an isolated pair of neutral F and Ti atoms, lowest electronic state found, spin-unrestricted
functional: scalar-relativistic CCSD(T)
remark: unlike r2SCAN's
N_α − N_β at R = 1 Å: 1
N_α − N_β at R = 1.4 Å: 1
N_α − N_β at R = 1.5 Å: 1